First-principles data

With DD-PBE0 on HSE06 geometries, we obtain for a complex of a substitutional Mn impurity at the Ga site and a substitutional Zn impurity at the Ga site (Mn_Ga–Zn_Ga) in gallium nitride (GaN) (charge +1, spin 1, about Cs symmetry, nucleus: Ga with 4 N at 1.90 to 2.04 Å, 3.22 Å from the atom with the most spin, mean of 2 alike) a quadrupole coupling eQVzz/h of ⁶⁹Ga of 28.0 MHz and a net spin on the atom (in its Voronoi cell) of 0.008 electrons. With PBEsol on HSE06 geometries, we obtain for a substitutional Mn impurity at the Ga site (Mn_Ga) in β-gallium oxide (charge -1, spin 5/2, on the Ga site with 6 O at a mean 2.00 Å, about Cs symmetry, nucleus: Ga with 4 O at 1.84 Å, 3.49 Å from the atom with the most spin, mean of 2 alike) a quadrupole coupling eQVzz/h of ⁶⁹Ga of -15.2 MHz and a net spin on the atom (in its Voronoi cell) of 0.004 electrons.